Computed values

At the ωB97M-V//ωB97X-D3(BJ) level, the gas-phase ion-pair formation e⁻ + Ge(OH)(Me-amd) → Ge(OH)⁺ + Me-amd⁻ + e⁻ (Me-amd: N,N'-dimethylacetamidinato) (remark: not checked against measurements) shows a thermodynamic energy threshold E_thr at 0 K of 8.72 eV. At the HSE06 level, interstitial O in amorphous InGaZnO4 (cooled at 270 K/ps) (at a site where it rests at charge 0 as a peroxide ion, with O bonded to In at 2.16 Å, In at 2.19 Å, Zn at 2.37 Å, and O bonded to Zn at 1.96 Å, Zn at 2.06 Å) (remark: a learned potential made the glass; not checked against measurements, and a related check on crystals missed; a single hole may be bound too weakly; one site in one model; a lower form of another sort isn't counted) shows a (0/−) acceptor level below the conduction band of 0.40 eV, a (−/2−) double acceptor level below the conduction band of 1.39 eV, a (0/−) acceptor level above the valence band of 2.12 eV and a (−/2−) double acceptor level above the valence band of 1.14 eV.